DFT results

When the mean line of the regular Si atoms inside the amorphous SiO2 on the channel's lower face in a stack of (001) silicon with ZrO2 over an interlayer of SiO2 is calculated with r2SCAN ΔSCF on HSE06 geometries (remark: one small model of the interface; includes this model's interface dipole), the core-level Si 2p binding energy (from the valence band maximum of Si, calibrated to one measured line) is 103.27 eV.

When an O atom (neighbours Ga at 1.83 Å (which has 3 O), Zn at 1.99 Å (4 O), In at 2.11 Å (5 O); 2.91 Å from the defect) at an O vacancy (charge +1; the missing O was bonded to 1 In, 1 Ga and 2 Zn; nearest metals Ga at 1.9 Å, Zn at 2.0 Å, Zn at 2.3 Å, In at 2.5 Å and Zn at 3.0 Å) in amorphous InGaZnO4 quenched at 3 K/ps is calculated with HSE06 on r2SCAN geometries (remark: not checked against measurements; a learned potential made the glass; this form is never the stable one in HSE06), the isotropic ¹⁷O hyperfine coupling is -63.1 MHz, the principal ¹⁷O hyperfine value (smallest in size) is -49.0 MHz, the principal ¹⁷O hyperfine value (middle in size) is -49.7 MHz and the principal ¹⁷O hyperfine value (largest in size) is -90.6 MHz.